Simulation summary

crystal & symmetry & case & method & remark & CBM depth below vacuum [eV] \\
\hline
HgSnSe (112̄0) surface & P3m1 & 6.2 Å thick layer & PBEsol & - & 3.95 \\
La2Ni2O5 & P42/m & (110) surface, 9.3 Å film & HISS+SOC & - & 1.58 \\
BaMgY₂O₅ (100) surface & Immm & 5.6 Å thick layer & r2SCAN & - & 1.50 \\
KCl₂ (001) surface & C2/m & 8.8 Å thick layer & HSE06 & - & 3.81 \\
Cs₂PdTe₂ (100) surface & Immm & 8.1 Å thick layer & rMS-RPBEl & - & 2.03 \\
PbCdBr₂I₂ & C2/m & free-standing 2D crystal, 2 ML & r²SCAN+rVV10 & - & 3.68 \\
Cs2MnBr6 & - & (111) film, about 12 Å thick (on the ordered crystal's own axes) & N12-SX & - & 4.58 \\
Fr₂NbSeBr₅ (100) surface & I4mm & 3.8 Å thick layer & HSE06 & - & 3.98 \\
LuInO₃ (001) surface & Pnma & 10.8 Å thick layer & r²SCAN+D4 & - & 3.83 \\
Bi₅SbSe₃Te₆ & - & neutral point defect V_Te (site 5 of 6) in a sheet, simulation box of 30 atoms & PBEsol & doubtful & 4.44 \\
Cs₂BaCd₂Se₄ (010) surface & C2/m & 8.9 Å thick layer & r2SCAN & - & 2.50 \\
TlCdSb & - & (010) surface slab, ca. 10 Å thick, outermost thallium exchanged for sodium & r2SCAN & - & 3.31 \\
Y₂PtSi (010) surface & Amm2 & 4.0 Å thick layer & PBEsol & - & 2.23 \\
GdMnO₃ (001) surface & Pnma & 10.6 Å thick layer & HSE12 & not the ground state & 3.40 \\
HgGeSe (112̄0) surface & P3m1 & 9.8 Å thick layer & r2SCAN & - & 3.84 \\
HfSSe & C2/m & free-standing 2D crystal, 2 ML & vdW-DF-cx & - & 5.24 \\
WMoSeTe₃ & - & neutral point defect Mo_W in a sheet, simulation box of 36 atoms & HSE06 & doubtful & 3.86 \\
Na₃TaS₄ (100) surface & I4̄2m & 15.4 Å thick layer & HISS & - & 3.25 \\
ZnAlAsS (112̄0) surface & R3m & 9.8 Å thick layer & r²SCAN+rVV10 & - & 3.87 \\
KNa₄I₅ (100) surface & Immm & 4.6 Å thick layer & PBEsol & - & 2.18 \\
InAlSe2 & P-1 & (100) surface, 4.9 Å film & HISS & - & 3.47 \\
Ca₂CdAsSb (100) surface & Cmc2₁ & 6.6 Å thick layer & HSEsol & - & 3.65 \\
Ag₂GeO₃ (100) surface & Cmc2₁ & 9.7 Å thick layer & PBEsol & - & 5.07 \\
BaV₂CoO₈ (112̄0) surface & P3̄ & 7.7 Å thick layer & HISS & - & 5.21 \\
Mg3BN3 & P4/mmm & (110) surface, 4.4 Å film & mTASK & - & 0.75 \\
NaLiO₂ (112̄0) surface & P6₃/mmc & 6.6 Å thick layer & r2SCAN & - & 1.47 \\
ZrS₂Br₂ & - & point defect Cl_Br in a sheet, 25% Cl-doped & PBEsol & doubtful: the result may have an error that comes from the set-up or the analysis & 4.61 \\
NaF₃ (112̄0) surface & R3̄m & 3.7 Å thick layer & vdW-DF2 & - & 6.93 \\
YAgOSe (112̄0) surface & R3̄m & 3.9 Å thick layer & HSE06 & - & 3.49 \\
SrMg2F6 & P-31m & (11-20) surface, 10.5 Å film & PBEsol & - & 2.20 \\
K₄InBr₅ (001) surface & I4/m & 13.1 Å thick layer & MS-B86bl & - & 1.19 \\
Pt₄S₃Se₅ & - & free-standing 2D crystal & HSE06 & doubtful & 4.00 \\